Relaxed structures from a DFT study of a Si dangling bond (backed by three Si) near the interface of HfSiO4 on Si(001)

They can include metastable forms and reference structures, such as a clean host or a free molecule. Learned potentials proposed many of the starting structures, and made any amorphous part.

A reaction's end (H4Hf19O88Si123, charge -1, net moment 1 μB), relaxed in r2SCAN:
234
Lattice="10.8885 0 0 0 10.8885 0 -1.2979 0.0441 32.6726" pbc="T T T"
O 1.228 3.93 0.075
O 3.635 6.836 0.093
O 9.245 1.397 0.165
Si 7.861 8.266 0.311
Si 0.268 5.213 0.469
Si 4.871 5.79 0.466
H 6.722 9.471 0.513
Si 5.431 10.442 0.459
Si 8.133 2.504 0.637
Si 10.348 0.307 0.726
Si 2.552 7.911 0.728
Si 2.301 2.883 0.775
Si 9.345 4.181 1.75
Si 6.501 1.282 1.795
Si 6.538 6.912 1.772
Si 3.863 4.164 1.919
Si 3.805 9.515 1.89
Si 9.184 9.496 1.878
Si 1.046 1.407 2.055
Si 1.113 6.72 2.075
Si 7.897 5.49 3.104
Si 5.192 2.703 3.187
Si 10.582 8.176 3.25
Si 2.462 0.009 3.269
Si 10.594 2.842 3.305
Si 5.175 8.152 3.265
Si 7.867 10.876 3.265
Si 2.522 5.431 3.402
Si 6.584 4.091 4.523
Si 3.819 1.386 4.606
Si 9.225 1.412 4.598
Si 9.209 6.813 4.582
Si 1.094 9.519 4.605
Si 6.51 9.535 4.636
Si 1.093 4.103 4.702
Si 3.848 6.842 4.694
Si 10.617 0.033 5.929
Si 5.16 0.023 5.98
Si 2.453 2.713 6.002
Si 7.893 2.761 5.966
Si 5.23 5.437 5.952
Si 10.589 5.488 5.978
Si 2.449 8.196 6.003
Si 7.877 8.166 5.974
Si 6.53 1.394 7.32
Si 3.834 4.101 7.314
Si 9.25 4.112 7.349
Si 1.068 6.838 7.335
Si 9.258 9.553 7.296
Si 1.08 1.357 7.352
Si 6.542 6.802 7.362
Si 3.802 9.561 7.365
Si 2.453 5.467 8.649
Si 2.439 0.019 8.726
Si 7.892 0.016 8.651
Si -0.276 2.741 8.696
Si 5.182 2.752 8.676
Si 7.902 5.458 8.727
Si -0.281 8.206 8.674
Si 5.165 8.178 8.702
Si 3.833 1.403 10.04
Si 9.223 1.372 10.036
Si 1.115 4.114 10.031
Si 6.552 9.549 10.045
Si 6.52 4.095 10.076
Si 3.78 6.817 10.053
Si 9.263 6.854 10.054
Si 1.072 9.528 10.069
Si 5.192 0.038 11.382
Si 7.857 2.701 11.419
Si 2.501 2.782 11.383
Si -0.244 5.49 11.369
Si 5.15 5.474 11.408
Si 2.429 8.167 11.43
Si 7.896 8.191 11.423
Si -0.31 10.896 11.377
Si 1.111 1.381 12.628
Si 9.254 4.119 12.66
Si 3.836 9.561 12.718
Si 6.494 1.356 12.847
Si 3.837 4.124 12.825
Si 1.075 6.808 12.825
Si 6.501 6.836 12.769
Si 9.238 9.561 12.803
Si -0.222 2.76 13.91
Si 2.446 0.045 13.989
Si 7.861 5.404 14.027
Si 5.175 8.253 14.128
Si 5.158 2.746 14.231
Si 2.475 5.479 14.192
Si -0.315 8.179 14.16
Si 7.855 10.867 14.206
Si 9.328 1.458 15.284
Si 1.06 4.037 15.403
Si 9.091 6.824 15.423
Si 1.157 9.577 15.396
Si 3.666 1.381 15.496
Si 3.863 6.88 15.535
Si 6.612 4.077 15.559
Si 6.525 9.495 15.68
Si -0.119 0.21 16.599
Si -0.496 5.298 16.562
Si 5.629 5.877 16.692
Si 8.361 2.974 16.774
Si 2.741 8.53 16.8
Si 4.897 10.794 16.811
Si 2.018 2.454 16.87
Si 7.323 7.543 16.869
O 9.37 4.201 17.246
O 0.903 1.288 17.396
O 3.846 9.646 17.535
H 9.987 10.347 17.612
O 0.321 6.171 17.669
O 5.35 0.826 18.104
O 8.192 2.057 18.09
H 5.252 5.52 18.083
O 2.079 8.201 18.273
O 2.383 2.999 18.357
O 7.621 7.541 18.494
Hf 0.571 7.172 19.289
O 3.138 0.65 19.613
Si 4.77 1.007 19.595
O -0.334 0.462 19.828
O 9.901 8.568 19.765
Hf 3.183 9.417 19.841
Hf 8.82 1.737 19.936
Hf 1.498 2.097 19.934
O 9.795 5.894 20.003
O -0.135 3.266 20.133
O 4.139 7.739 20.105
O 5.075 2.452 20.229
O 7.498 0.396 20.295
O 4.309 5.053 20.253
O 1.921 6.262 20.327
Hf 8.228 7.298 20.348
O 1.261 9.238 20.315
O 8.305 3.647 20.449
Si -0.242 9.852 20.491
O 5.188 10.543 20.462
Si 9.699 4.396 20.712
Si 3.492 6.375 20.738
Si 4.214 3.62 20.998
O 2.676 3.163 21.073
O 7.581 8.995 21.264
Si 6.606 10.371 21.428
O 7.027 6.232 21.654
O 1.363 0.955 21.875
O 3.153 9.766 22.042
O 9.318 1.668 22.103
O -0.638 9.907 22.056
O 9.947 4.738 22.288
O 3.595 6.572 22.322
O 9.274 7.367 22.35
O 4.874 3.885 22.494
O 6.895 0.576 22.645
O 5.72 9.253 22.602
Si 2.644 0.3 22.696
O 3.81 1.36 22.917
Si 8.001 1.676 23.113
Si 9.641 6.038 23.217
Hf 7.324 8.009 23.184
Hf -0.202 0.403 23.295
Hf 6.528 5.05 23.315
Hf 4.104 8.207 23.308
O 7.314 3.116 23.362
O 5.715 6.973 23.892
O 2.053 8.004 24.012
O 8.23 5.893 24.05
O 1.832 10.905 24.089
Hf 4.549 2.689 24.19
O 0.022 6.186 24.185
O 8.882 0.998 24.345
O 7.825 9.137 24.661
Si 1.322 6.828 24.876
O -0.253 10.029 24.947
O 5.656 1.315 25.01
O 5.601 4.39 25.168
O 2.425 5.678 25.211
O 3.952 9.208 25.164
O 2.989 3.125 25.324
Hf 1.72 9.447 25.709
Hf 8.844 10.325 25.789
Si 2.512 4.402 26.206
O 0.946 7.691 26.196
Si 5.892 1.106 26.572
Si 4.509 9.273 26.689
O 7.428 0.686 26.91
O 9.816 1.185 26.945
O 1.053 4.292 26.932
O 5.627 8.168 27.075
O 5.042 10.737 27.074
Hf 5.688 4.43 27.209
O 1.191 10.646 27.206
O 5.607 2.5 27.302
O 3.574 4.62 27.443
O 8.965 9.185 27.407
O 3.142 9.115 27.527
O 7.607 4.728 27.73
Si 0.191 0.785 27.816
O 1.111 2.029 28.39
Si 5.779 7.664 28.638
Hf 8.392 1.102 28.669
O 5.164 6.158 28.664
Hf 0.586 4.109 28.779
O 9.556 3.22 28.876
Si 8.456 8.899 28.908
Si 8.631 4.61 28.978
O -0.939 5.624 29.049
O 7.367 7.688 28.992
O 3.512 0.859 29.051
O -0.605 0.305 29.179
O 7.822 10.278 29.462
Si 2.285 1.708 29.575
O 5.239 3.811 29.554
O 1.607 5.728 29.642
O 4.888 8.596 29.595
Hf 3.321 9.791 29.646
Hf 3.671 5.052 29.723
O 7.165 2.086 29.774
O -1.104 8.515 29.826
O 2.388 3.319 29.893
O 1.602 8.791 29.913
O 7.714 4.562 30.323
Si 6.543 3.408 30.432
Hf 0.16 7.018 30.401
O 1.546 0.685 30.601
Hf 0.174 10.105 30.746
O 3.975 5.381 31.603
O 3.785 10.335 31.571
O -0.935 6.079 31.726
O 6.132 3.184 31.968
O 0.416 8.413 32.052
O -1.042 10.782 32.065
H 1.722 2.22 32.363

A reaction's end (H4Hf19O88Si123, charge -1, net moment 1 μB), relaxed in r2SCAN:
234
Lattice="10.8885 0 0 0 10.8885 0 -1.2979 0.0441 32.6726" pbc="T T T"
O 9.254 1.439 0.15
O 1.218 3.946 0.077
O 3.592 6.822 0.072
Si 4.828 5.782 0.449
Si 0.26 5.229 0.475
Si 5.633 10.253 0.459
Si 8.112 2.509 0.647
Si 7.44 8.659 0.641
Si 10.357 0.357 0.703
Si 2.556 7.933 0.738
Si 2.292 2.893 0.766
Si 9.335 4.191 1.748
Si 6.488 1.248 1.78
Si 6.456 6.881 1.808
Si 3.853 4.161 1.923
Si 3.849 9.537 1.867
Si 9.198 9.58 1.899
Si 1.051 1.42 2.059
Si 1.111 6.735 2.077
Si 7.894 5.498 3.106
Si 2.475 0.004 3.247
Si 5.199 2.694 3.169
Si 10.565 8.182 3.24
Si 7.862 0.035 3.297
Si 10.588 2.854 3.306
Si 5.13 8.158 3.298
Si 2.513 5.439 3.404
Si 6.571 4.095 4.518
Si 3.815 1.393 4.596
Si 9.231 1.435 4.622
Si 9.197 6.826 4.585
Si 1.088 9.534 4.59
Si 6.507 9.541 4.64
Si 1.088 4.11 4.705
Si 3.829 6.837 4.72
Si 10.62 0.041 5.934
Si 5.152 0.033 5.978
Si 2.452 2.717 5.999
Si 7.885 2.778 5.973
Si 5.225 5.436 5.96
Si 10.582 5.498 5.977
Si 2.43 8.206 6.006
Si 7.871 8.176 5.983
Si 6.525 1.401 7.321
Si 3.83 4.101 7.319
Si 1.058 6.844 7.34
Si 9.258 9.56 7.299
Si 1.082 1.364 7.356
Si 9.246 4.124 7.353
Si 6.538 6.807 7.366
Si 3.795 9.569 7.363
Si 2.449 5.473 8.649
Si 2.438 0.025 8.73
Si 7.889 0.023 8.652
Si -0.279 2.748 8.695
Si 5.179 2.755 8.682
Si 7.899 5.466 8.733
Si -0.287 8.212 8.68
Si 5.158 8.184 8.701
Si 3.832 1.407 10.046
Si 9.221 1.378 10.037
Si 1.111 4.12 10.033
Si 6.548 9.554 10.045
Si 6.517 4.1 10.08
Si 3.776 6.822 10.054
Si 9.258 6.861 10.061
Si 1.07 9.533 10.072
Si 5.191 0.041 11.386
Si 7.855 2.707 11.422
Si 2.498 2.787 11.386
Si -0.247 5.495 11.372
Si 5.147 5.48 11.409
Si 2.426 8.171 11.433
Si 7.891 8.197 11.426
Si -0.313 10.902 11.379
Si 1.109 1.385 12.631
Si 9.253 4.123 12.664
Si 3.835 9.564 12.722
Si 3.835 4.128 12.828
Si 1.073 6.812 12.828
Si 6.498 6.84 12.772
Si 9.236 9.567 12.805
Si 6.493 1.36 12.85
Si -0.223 2.764 13.914
Si 2.444 0.048 13.992
Si 7.859 5.408 14.031
Si 5.174 8.256 14.132
Si 5.157 2.75 14.234
Si 2.473 5.483 14.195
Si -0.317 8.183 14.162
Si 7.854 10.871 14.21
Si 9.326 1.462 15.288
Si 1.06 4.041 15.407
Si 9.09 6.829 15.426
Si 1.156 9.58 15.4
Si 3.666 1.385 15.499
Si 3.862 6.883 15.538
Si 6.611 4.081 15.564
Si 6.524 9.498 15.684
Si -0.121 0.213 16.602
Si -0.497 5.303 16.565
Si 5.628 5.881 16.697
Si 8.362 2.977 16.779
Si 2.74 8.533 16.804
Si 4.898 10.796 16.814
Si 2.017 2.455 16.875
Si 7.322 7.546 16.873
O 9.368 4.207 17.249
O 0.902 1.29 17.397
O 3.846 9.648 17.538
H 9.985 10.351 17.616
O 0.32 6.177 17.671
O 5.353 0.827 18.107
O 8.196 2.06 18.097
H 5.249 5.525 18.087
O 2.08 8.204 18.277
O 2.385 2.998 18.362
O 7.624 7.543 18.498
Hf 0.576 7.171 19.294
O 3.143 0.649 19.619
Si 4.775 1.006 19.6
O -0.326 0.462 19.835
O 9.907 8.568 19.769
Hf 3.188 9.416 19.848
Hf 8.827 1.736 19.942
Hf 1.504 2.097 19.942
O 9.8 5.893 20.006
O -0.129 3.265 20.137
O 4.144 7.737 20.104
O 5.081 2.45 20.234
O 7.505 0.395 20.299
O 4.316 5.05 20.257
O 1.929 6.26 20.327
O 1.267 9.235 20.323
Hf 8.234 7.298 20.351
O 8.311 3.646 20.456
Si -0.235 9.851 20.498
O 5.195 10.542 20.466
Si 9.705 4.395 20.716
Si 3.498 6.374 20.739
Si 4.22 3.619 21.004
O 2.682 3.162 21.08
O 7.589 8.994 21.268
Si 6.613 10.37 21.432
O 7.034 6.231 21.656
O 1.372 0.953 21.883
O 3.161 9.763 22.046
O 9.325 1.667 22.108
O -0.631 9.906 22.062
O 9.955 4.737 22.292
O 3.603 6.572 22.323
O 9.282 7.366 22.354
O 4.882 3.883 22.5
O 5.728 9.251 22.605
Si 2.654 0.297 22.703
O 6.904 0.573 22.65
O 3.822 1.355 22.923
Si 8.009 1.673 23.118
Si 9.648 6.037 23.221
Hf 7.333 8.009 23.189
Hf -0.192 0.401 23.303
Hf 6.536 5.049 23.317
Hf 4.113 8.204 23.312
O 7.318 3.112 23.367
O 5.724 6.97 23.895
O 2.065 7.997 24.02
O 8.237 5.892 24.054
O 1.842 10.9 24.095
Hf 4.569 2.682 24.196
O 0.03 6.185 24.189
O 8.891 0.998 24.352
O 7.835 9.138 24.665
Si 1.33 6.822 24.883
O 5.673 1.306 25.019
O -0.242 10.027 24.952
O 5.615 4.387 25.172
O 2.43 5.668 25.218
O 3.965 9.208 25.165
O 3.007 3.119 25.329
Hf 1.737 9.438 25.719
Hf 8.856 10.325 25.794
Si 2.524 4.392 26.212
O 0.953 7.685 26.202
Si 5.905 1.097 26.582
Si 4.52 9.265 26.693
O 7.441 0.681 26.924
O 1.067 4.276 26.942
O -1.058 1.181 26.956
O 5.648 8.162 27.066
O 5.057 10.728 27.083
Hf 5.707 4.422 27.212
O 1.207 10.643 27.208
O 5.616 2.493 27.308
O 3.587 4.614 27.448
O 8.984 9.178 27.407
O 3.154 9.1 27.528
O 7.627 4.712 27.738
Si 0.208 0.779 27.823
O 1.13 2.017 28.406
Si 5.802 7.65 28.623
Hf 8.408 1.095 28.683
O 5.191 6.142 28.65
Hf 0.6 4.098 28.791
O 9.57 3.206 28.893
Si 8.48 8.89 28.907
Si 8.647 4.598 28.99
O 7.388 7.678 28.994
O 3.536 0.846 29.067
O -0.923 5.61 29.065
O -0.586 0.296 29.186
O 7.842 10.264 29.471
Si 2.31 1.697 29.587
O 5.251 3.805 29.556
O 1.621 5.718 29.649
O 4.911 8.568 29.59
Hf 3.684 5.045 29.714
Hf 3.353 9.779 29.68
O 7.174 2.075 29.787
O -1.083 8.506 29.827
O 2.411 3.31 29.9
O 1.621 8.779 29.937
O 7.723 4.553 30.332
Si 6.551 3.399 30.439
Hf 0.182 7.018 30.419
O 1.575 0.675 30.62
Hf 0.195 10.104 30.755
O 3.977 5.393 31.598
O 3.856 10.263 31.573
O -0.943 6.098 31.734
H 6.566 8.3 31.943
O 6.121 3.192 31.973
O 0.404 8.43 32.07
O -1.045 10.8 32.051
H 1.704 2.239 32.347
